First-principles data

Q: What does r2SCAN meta-GGA give for an Ag interstitial (Ag_i) in MgAl2O4 spinel [Fd-3m, cubic]?
A: The net atomic charge of Ag from Bader analysis, defect charge state +4 is 1.34 e, the net atomic charge of Ag from Bader analysis, defect charge state +3 is 1.19 e, the net atomic charge of Ag from Bader analysis, defect charge state +2 is 0.88 e, the net atomic charge of Ag from Bader analysis, defect charge state +1 is 0.54 e and the net atomic charge of Ag from Bader analysis, defect charge state -1 is -0.77 e.

Q: What does r2SCAN+rVV10 give for an Ag interstitial (Ag_i) in alpha-GeSe?
A: The net atomic charge of Ag from Bader analysis, defect charge state +1 is 0.22 e and the net atomic charge of Ag from Bader analysis, defect charge state -1 is 0.09 e.

Q: What does r2SCAN+rVV10 give for Ag on the As site (AgAs) in As2Se3 [C2/m, monoclinic] (4i lattice site, nearest-neighbour shell of 6 Se atoms, mean separation 2.68 Å) (remark: this charge state isn't settled)?
A: The net atomic charge of Ag from Bader analysis, defect charge state 0 is 0.44 e.